{"formula": "monoclinic ZrO₂", "case": "N_O, lowest-energy configuration for each charge state", "xc": "HSE06", "remark": "the supercell may bias an open shell's anisotropy; not checked against measurements", "slope of defect formation energy vs. (001) biaxial tensile strain, charge state +4, Fermi level at VBM [meV/%]": 37, "dE_f/dε (uniaxial stress ∥ [100], tensile ε > 0, q = +4, E_F = E_VBM) [meV/%]": 15}
{"formula": "wurtzite AlN with Mg on 16.7% of the cation sites and Si on 16.7% of the cation sites", "case": "stress-free, one quasi-random Al32Mg8Si8N48 cell", "xc": "r²SCAN+rVV10", "clamped static relative permittivity perpendicular to the c axis": 8.09, "κ_33 (static, fixed strain)": 9.38}
{"formula": "reaction SiHCl₂Br(g) + e⁻ → SiCl₂Br⁺(g) + H(g) + 2e⁻", "xc": "r²SCAN-D4//ωB97X-D3(BJ)", "remark": "not checked against measurements", "thermochemical reaction threshold ΔE(0 K) [eV]": 11.50}
{"formula": "amorphous indium gallium oxide with an atomic In:Ga ratio of 2:1", "case": "O atom (neighbours Ga at 1.87 Å (which has 4 O), Ga at 1.88 Å (3 O), Ga at 2.10 Å (6 O); 2.67 Å from the defect) at an O vacancy (charge +1; the missing O was bonded to 2 In and 2 Ga; nearest metals Ga at 1.8 Å, In at 2.5 Å, Ga at 2.6 Å, In at 2.8 Å and Ga at 3.4 Å)", "xc": "LAK on r²SCAN geometries", "remark": "not checked against measurements; a learned potential made the glass; it may ionize in a larger cell; this form is never the stable one in HSE06", "Fermi contact coupling A_iso of ¹⁷O [MHz]": -87.0, "principal ¹⁷O hyperfine coupling constant of smallest magnitude [MHz]": -75.0, "intermediate-magnitude principal value of the ¹⁷O hyperfine tensor [MHz]": -75.0, "¹⁷O hyperfine coupling A_zz (largest-magnitude principal value) [MHz]": -110}
{"formula": "P–In pair (neutral atoms, isolated)", "case": "lowest electronic state found, positive when In carries the partial positive charge", "xc": "scalar-relativistic r²SCAN", "μ at 2 Å separation [D]": 1.82, "μ at 2.2 Å separation [D]": 2.29}
{"formula": "the gas-phase reaction Sc(NiPr2)3 → Sc(NHiPr)(NiPr2)2 + propene", "xc": "ωB97M-V//PBE0-D3(BJ)", "remark": "not checked against measurements", "enthalpy change of the reaction at 298 K [kJ mol⁻¹]": 68.3, "Gibbs energy change on reaction at 298 K and 1 bar [kJ mol⁻¹]": 5, "Gibbs energy change on reaction at 500 K and 1 bar [kJ mol⁻¹]": -38, "Gibbs energy change on reaction at 700 K and 1 bar [kJ mol⁻¹]": -79}
{"formula": "gas-phase oxidative addition MoCp(CO)(NO) + CH4 → MoH(CH3)Cp(CO)(NO)", "xc": "transition-state theory with Eckart tunneling on PW6B95-D3(BJ)//ωB97X-D3(BJ) (ωB97X-V for some structures)", "remark": "the same calculation in ωB97M-V missed its lab check on rates; may be far slower at low pressure", "log10(k_∞/cm³ molecule⁻¹ s⁻¹) at 100 °C": -14.1, "log10(k_∞/cm³ molecule⁻¹ s⁻¹) at 200 °C": -13.9, "log10(k_∞/cm³ molecule⁻¹ s⁻¹) at 300 °C": -13.8, "log10(k_∞/cm³ molecule⁻¹ s⁻¹) at 400 °C": -13.6}
{"formula": "AlH₂(a) → AlH(a) + H(a) on the Cu(111) facet", "xc": "rev-vdW-DF2", "remark": "this method missed its lab check", "energy barrier for the surface reaction from the adsorbed initial state [eV]": 0.06}
{"formula": "wurtzite AlN", "sg": "P63mc", "case": "H on N's site, charge +2, no free-carrier scattering, 1e20 defects/cm³", "xc": "r²SCAN + T-matrix and Boltzmann transport", "remark": "this method missed its lab check on dopants that give free carriers; the defect's scattering is probably a little low", "average phonon-defect scattering rate at 2 THz due to force-constant changes only [ns⁻¹]": 0.47, "average phonon-defect scattering rate at 3 THz due to force-constant changes only [ns⁻¹]": 3.5, "average phonon-defect scattering rate at 4 THz due to force-constant changes only [ns⁻¹]": 92, "average phonon-defect scattering rate at 6 THz due to force-constant changes only [ns⁻¹]": 140, "average phonon-defect scattering rate at 8 THz due to force-constant changes only [ns⁻¹]": 120, "average phonon-defect scattering rate at 12 THz due to force-constant changes only [ns⁻¹]": 110}
{"formula": "the gas-phase dissociation Ga(C5Me5)Me2 → GaMe2 + C5Me5", "xc": "r²SCAN-D4//ωB97X-D3(BJ)", "remark": "not checked against measurements", "ΔE_diss(0 K) [eV]": 2.51}
{"formula": "NaBa2O", "sg": "Cmme", "case": "r2SCAN structure, axes a < c < b", "xc": "r²SCAN + spin-orbit coupling", "remark": "without dispersion, so weakly bound layers or chains may lie too far apart", "G/A (ballistic) across (001) [×10¹⁵ S/m²]": 0.142, "G/A (ballistic) across (100) [×10¹⁵ S/m²]": 0.176, "G/A (ballistic) across (010) [×10¹⁵ S/m²]": 0.196, "G/A (ballistic) across (110) [×10¹⁵ S/m²]": 0.190, "G/A (ballistic) across (101) [×10¹⁵ S/m²]": 0.177, "G/A (ballistic) across (011) [×10¹⁵ S/m²]": 0.176}
{"formula": "nonpolar orthorhombic Pbcn polymorph of HfO₂ at cation fractions of 3.12% Gd and 3.12% Nb", "case": "0 GPa, Hf₃₀GdNbO₆₄ quasirandom supercell, single configuration", "xc": "r²SCAN+rVV10", "remark": "not checked against measurements", "min(a_pc, b_pc, c_pc) [Å]": 4.918, "second-longest pseudocubic lattice parameter [Å]": 5.206, "longest cell edge in the pseudocubic setting [Å]": 5.710}
{"formula": "amorphous In-Ga oxide (In:Ga = 1:5)", "case": "Ga atom (bonded to 4 O; 3.47 Å from the defect) at an O vacancy (charge 0; the missing O was bonded to 3 Ga; nearest metals Ga at 1.5 Å, Ga at 1.6 Å, Ga at 2.2 Å, Ga at 3.5 Å and Ga at 3.9 Å)", "xc": "LAK on r²SCAN geometries", "remark": "such values missed their lab check; a learned potential made the glass; the sign means little, as η is near 1", "NQCC C_Q for Ga-71 [MHz]": -19.4}
{"formula": "acid dissociation [Pb(HO₂)(H₂O)₄]⁺(aq) ⇌ [Pb(HO₂)(OH)(H₂O)₂](aq) + H₂O + H⁺(aq)", "case": "ligand, in any protonation state: peroxide", "xc": "ωB97M-V/SMD//B3LYP-D4 with no outer waters and a literature proton hydration energy", "remark": "this method missed its lab check; the method's mean absolute error on like measurements is 4.1 log units", "acid dissociation exponent at 25 °C": 6.0, "standard reaction free energy ΔG° at 25 °C [kJ mol⁻¹]": 34.2}
{"formula": "α-cristobalite SiO₂(101) with a single-silanol density of 4.9 nm⁻²", "case": "band of the antisymmetric C-H stretch of CH3 bonded to N (the higher in wavenumber of 2 such; 3 modes per cell) at the reacting site after the step O-H* + HfCp(NMe2)3 → O-Hf(C5H5)(NMe2)2* + HNMe2, lateral cell size 1.6 nm²", "xc": "r²SCAN+rVV10", "remark": "such values missed their lab check in r2SCAN+rVV10; the product may have lower forms", "position of the band's lowest-lying mode in the harmonic approximation [cm⁻¹]": 3086, "highest harmonic frequency in the band [cm⁻¹]": 3109, "harmonic vibrational wavenumber for light polarised along the surface normal [cm⁻¹]": 3108, "harmonic frequency for in-plane polarization [cm⁻¹]": 3097}
{"formula": "zinc-blende GaAs", "sg": "F-43m", "case": "vanadium (V, which isn't a vacancy) on Ga's site", "xc": "r²SCAN with HSE06 band edges", "remark": "a charge may not be stable; a further charge may be stable; this method missed its lab check", "highest stable charge state [e]": 0.00, "lowest stable charge state [e]": -1}
{"formula": "W at the Ru(0001)/Ta-terminated WC-type TaN(0001) coincidence interface", "case": "one solute per 1.01 nm² of interface, lattice-matched at 16:13 surface cells with a 13.9° twist, mismatch strain of 2.2% and 2.2% taken up by TaN", "xc": "RPBE", "remark": "the same calculation in r2SCAN missed its lab check; an idealized interface, with no sites tried inside the TaN; the conductor would break within itself first", "Rice-Wang strengthening energy per solute atom (positive = strengthening, negative = embrittling), solute remaining on the TaN surface [eV]": 1.63}
{"formula": "clean C54-TiSi₂(001)", "case": "HfCl4 adsorbed on a full inhibitor layer of butylphosphonic acid (bound by BuPO3H2 → PC4H10O3* + H*; 3.8 per nm²), less one molecule per cell,, lateral cell area: 1.57 nm²", "xc": "r²SCAN+rVV10", "remark": "not checked against measurements; includes a rearrangement of the surface; the slab has a lower form", "non-dissociative adsorption energy (negative if bound) [eV]": -1.94}
{"formula": "β-Si₃N₄(0001) surface with 6.0 NH₂/nm² and 6.0 NH/nm²", "case": "reaction N-ZrCl3* + NH3 → N-ZrCl2(NH2)* + HCl (co-reactant's ligand exchange; following N-H* + ZrCl4 → N-ZrCl3* + HCl; the grafted Zr is bonded to one N and three NH2 of the surface), 1.50 nm² slab cell", "xc": "r²SCAN+rVV10", "remark": "the saddle may be that of another motion", "zero-point vibrational energy (ZPVE) correction to the barrier height, measured from the adsorbed state [eV]": -0.15, "difference in zero-point energy between the transition state and the separated reactants [eV]": -0.08}
{"formula": "surface step CH₂CCH₂* + O* → CH₂CCH* + OH* on the (111) face of iridium", "xc": "harmonic transition-state theory on optB88-vdW//rev-vdW-DF2", "remark": "the same calculation in rev-vdW-DF2 missed its lab check on barriers", "log10 of the forward rate coefficient in s⁻¹ per surface site at 200 °C, for unit coverages of the reactants": -0.8, "log10 of the forward rate coefficient in s⁻¹ per surface site at 300 °C, for unit coverages of the reactants": 1.6, "log10 of the forward rate coefficient in s⁻¹ per surface site at 400 °C, for unit coverages of the reactants": 3.3, "base-10 logarithm of the per-site reverse rate constant in s⁻¹ at 300 °C and unit coverages": 2.8}
{"formula": "Y-for-Zr substitution at the (010)-plane 180° ferroelectric domain wall in o-phase (Pca2_1) ZrO₂", "case": "Pbca-like wall, tetragonal mode reversed, polar layers in registry, charge state -1, defect at (0, 0, 0) in the nonpolar parent cell, one defect per 54 Å² of wall, wall motion with O passing through the cation plane", "xc": "r²SCAN on r²SCAN+rVV10 geometries", "remark": "not checked against measurements; uncorrected for its images' field, which can attract the wall", "easier-direction activation barrier for a domain-wall step across the defect [eV]": 0.773, "domain-wall step barrier through the defect, harder direction [eV]": 0.797, "largest overall uphill energy for the domain wall to get past the defect, easier of the two directions [eV]": 0.773, "overall activation energy for the domain wall to cross the defect, harder direction [eV]": 0.797}
{"formula": "gas-phase ion-pair formation e⁻ + AlHEt → AlH⁻ + C2H5⁺ + e⁻", "xc": "ωB97M-V//ωB97X-D3(BJ)", "remark": "not checked against measurements", "thermochemical reaction threshold ΔE(0 K) [eV]": 9.53}
{"formula": "adsorbate-free Ru(0001)", "case": "gain peak (mostly the C-H stretch of CH3 bonded to N; the 3rd highest in wavenumber of 4 such) in the infrared difference spectrum (after less before, reacting groups only, field normal to the surface, 20 cm-1 line width) of the step Hf(NMe2)4 → Hf(NMe2)3* + NMe2*, lateral cell size 1.0 nm²", "xc": "r²SCAN+rVV10", "remark": "not checked against measurements; the product may have lower forms", "gain in integrated IR intensity per cell, taken as that of one line of matching height [km/mol]": 1.2}
{"formula": "molybdenum silicide MoSi₂", "case": "surface step with line direction [1-11] on the (110) plane, C11b structure, unreconstructed, one layer high, from the vicinal (3 2 -1) surface with terraces 9.8 Å wide, third lowest-energy edge termination in PBEsol at midway chemical potentials, whose least coordinated atom is Mo with 5 neighbours, with 1 fewer Si atom per period than the crystal and its terraces would have", "xc": "r²SCAN+rVV10 on rescaled PBEsol geometries", "remark": "such dipoles came out smaller than the few measured ones", "dipole moment per step-edge period μ_step (positive for a work function decrease) [D]": 0.405}